With r2SCAN+rVV10, we obtain for rhombohedral Ca2AuP (R-3m, no. 166) a gold electric field gradient (V_zz) of -5.10 ×10²¹ V/m² and an Au quadrupolar asymmetry parameter η_Q of 0.00.
Calculations on LaIr3AuB (P6/mmm) with r²SCAN yield an iridium electric field gradient (V_zz) of -24.2 ×10²¹ V/m², an Ir quadrupolar asymmetry parameter η_Q of 0.72, an Ir quadrupolar coupling magnitude of 477 MHz, a frequency of the uppermost Ir NQR line of 258 MHz, a gold electric field gradient (V_zz) of -25.1 ×10²¹ V/m² and an Au quadrupolar asymmetry parameter η_Q of 0.00.
With r²SCAN, we obtain for monoclinic Ba8Mg2Ag (C2/m, no. 12) a Drude plasma energy ħΩ_p of 1.03 eV, a Fermi-surface rms average of v_F of 1.60 ×10⁵ m/s, an interconnect figure of merit ρλ of 80.3 ×10⁻¹⁶ Ω m², a minimum plasma frequency of 0.99 eV, a plasma frequency along the direction where it is highest of 1.06 eV and a ρλ product along the best axis of 76.0 ×10⁻¹⁶ Ω m².
Calculations on a film of Cs2TeCl6(110) [Fm-3m] on PbSe(110) [Fm-3m] with r2SCAN+rVV10 with HSE06 band edges (remark: this method missed its lab check) yield a conduction-band edge of Cs2TeCl6 above that of PbSe of 0.86 eV.
With DD-RSH-CAM, we obtain for Sn(Sb) in monoclinic Sb2Se3 (C2/m, no. 12) (4i position, fractional coordinates 0.11, 0, 0.45) a (−/+) level relative to the valence band maximum of 0.14 eV and a (−/+) level's depth below the conduction band minimum of 0.59 eV.
Calculations on Ti(Nb) in rhombohedral Ba4Nb2TeO12 (R3m, no. 160) (3a site (0, 0, 0.29), most favorable growth conditions for the defect) with r2SCAN with HSE06 band edges yield an energy of formation for net charge 0 with the electron chemical potential at the VBM of 1.37 eV and an energy of formation for net charge -1 with the electron chemical potential at the VBM of 2.30 eV.
Calculations on Mn on Ag's site in BaAgSeF (P4/nmm) (in the growth that favours it most) with r2SCAN with HSE06 band edges (remark: further charges may be stable) yield a defect formation energy E^f for a mid-gap Fermi level of 0.18 eV.
With r2SCAN+rVV10, we obtain for cubic Ce3Au3Bi4 (I-43d, no. 220) (at T = 300 K) a lattice thermal conductivity of 1.4 W m⁻¹ K⁻¹, a lattice contribution to the thermal conductivity with 100 nm grains of 0.89 W m⁻¹ K⁻¹ and a lattice component of thermal diffusivity of 0.96 mm²/s.
Calculations on cubic Cs2LiNpCl6 (Fm-3m, no. 225) with r2SCAN+rVV10 yield a computed bandgap of 1.84 eV.
Calculations on tetragonal CaPdPtAl2 (P4/nmm, no. 129) with r²SCAN yield a platinum electric field gradient (V_zz) of -3.02 ×10²¹ V/m² and a Pt quadrupolar asymmetry parameter η_Q of 0.00.
With r2SCAN+rVV10, we obtain for BAs(110) [F-43m] covered by Pb2ZrTiO6(100) [I4mm] [perovskite (110)] an ideal work of separation (W_sep) of 1.68 J/m² and an interfacial dipole of -2.60 eV.
Calculations on BaZnTiSe4 (P4/nbm) with r2SCAN with spin–orbit coupling yield an undoped thermopower at 900 K with ∇T along c of -13 uV/K.
Calculations on electrons as charge carriers in alpha-PbO2 with HSE06 with spin–orbit coupling yield a S at carrier concentration 1e+18 cm⁻³ and T = 300 K of -209 uV/K and a S at carrier concentration 1e+19 cm⁻³ and T = 300 K of -70 uV/K.
Calculations on antiperovskite Ti3InN with r²SCAN (remark: With all its spins parallel, the crystal lies 8.0 meV per spin above this order in r2SCAN, which is far more than in the model. So its spins don't follow the model, and none of these values can be relied on) yield a Curie–Weiss temperature of 103 K.
Calculations on mobile holes (h⁺) in trigonal ZnS (P3m1, no. 156) with r2SCAN with spin–orbit coupling yield a S at carrier concentration 1e+18 cm⁻³ and T = 600 K of 674 uV/K, a S at carrier concentration 1e+19 cm⁻³ and T = 600 K of 476 uV/K, a S at carrier concentration 1e+20 cm⁻³ and T = 600 K of 283 uV/K and a S at carrier concentration 1e+21 cm⁻³ and T = 600 K of 115 uV/K.
With r²SCAN, we obtain for Cu 2p core electrons in orthorhombic CaCu2O3 (Pmmn, no. 59) (reference: copper, in space group 225) (remark: Divalent Cu's line probably comes out about 2 eV too low, so even the shift's sign may be wrong) a core-electron binding energy (CEBE) measured from the VB top of 931.51 eV, a shift in binding energy of -1.19 eV and a screening contribution to ΔE_B of -0.95 eV.
Calculations on tetragonal BaBiTe2F (P4/nmm, no. 129) with r2SCAN shifted to the HSE06 gap with spin–orbit coupling yield a direct absorption edge (α = 10 μm⁻¹) of 0.82 eV.
Calculations on monoclinic Ba2ZnBiAs (P21/m, no. 11) with HSE06 with spin–orbit coupling yield a zero-doping Seebeck coefficient at room temperature in the second most conductive principal direction of -18 uV/K.
With r2SCAN with spin–orbit coupling, we obtain for monoclinic RaLaZnRuO6 (Cm, no. 8) a m_orb(Ru) for M ∥ [0.11 1 0.46] of -0.007 μ_B and a m_orb(Ru) for M ∥ [0.51 −0.28 1] of -0.007 μ_B.
Calculations on triclinic GdNb2O6 (P-1, no. 2) with r²SCAN yield a NN Nb–O separation of 1.85 Å and a NN Gd–O separation of 2.30 Å.
With r²SCAN, we obtain for the 197Au Mössbauer spectrum of NbAu (Cmme) an electric quadrupole splitting at the gold nucleus of 0.49 mm/s, a gold electric field gradient (V_zz) of 4.59 ×10²¹ V/m² and an Au quadrupolar asymmetry parameter η_Q of 0.24.
With r2SCAN+rVV10 with HSE06 band edges, we obtain for a film of Li2Se(111) [Fm-3m] on PdSe(110) [P42/mbc] (remark: this method missed its lab check) a valence-band edge of Li2Se above that of PdSe of 0.52 eV.
Calculations on orthorhombic Y5PtIn2 (Pbam, no. 55) with r²SCAN yield a platinum electric field gradient (V_zz) of -19.3 ×10²¹ V/m² and a Pt quadrupolar asymmetry parameter η_Q of 0.48.
With r²SCAN, we obtain for orthorhombic NbV5Ru6 (Cmmm, no. 65) a hull distance of 51 meV/atom.
With r2SCAN with spin–orbit coupling, we obtain for AgRuO3 (R-3) a m_L(Ru) with spins along the c direction of -0.005 μ_B and a local orbital moment on Ru for spin quantisation along the a axis of -0.006 μ_B.
Calculations on monoclinic Ni2Pd6Au (C2/m, no. 12) with r²SCAN yield an avg. Bader vol. (Ni) of 10.9 Å^3, an avg. Bader vol. (Pd) of 15.2 Å^3 and an avg. Bader vol. (Au) of 17.3 Å^3.
Calculations on triclinic Zn2OsCl8 (P-1, no. 2) with HSE yield a computed bandgap of 1.70 eV.
With r2SCAN with HSE06 band edges, we obtain for interstitial O in Ba3W2O9 (R-3c) (in the growth that favours it most) (remark: further charges may be stable) an energy of formation for net charge +2 with the electron chemical potential at the VBM of 0.61 eV and an energy of formation for net charge +1 with the electron chemical potential at the VBM of 1.12 eV.
Calculations on Mo2NiPt8 (C2/m) with r2SCAN with spin–orbit coupling yield a magnetocrystalline anisotropy constant of 0.079 MJ/m³ and an E_MCA of 0.081 meV per magnetic atom.
Calculations on a film of Cu2ZnSnS4(100) [I-4] on AlGaAs2(001) [P-4m2] [zincblende (100)] with r2SCAN+rVV10 with HSE06 band edges yield a valence-band edge of Cu2ZnSnS4 above that of AlGaAs2 of 0.04 eV and a conduction-band edge of Cu2ZnSnS4 above that of AlGaAs2 of -0.38 eV.
With r²SCAN, we obtain for hexagonal HfPt2Zn3 (P6/mmm, no. 191) a platinum electric field gradient (V_zz) of 10.6 ×10²¹ V/m² and a Pt quadrupolar asymmetry parameter η_Q of 0.00.
Calculations on orthorhombic V2Pd2Pt (Cmmm, no. 65) with r2SCAN with spin–orbit coupling yield a magnetocrystalline anisotropy constant of 0.074 MJ/m³ and an E_MCA of 0.017 meV per magnetic atom.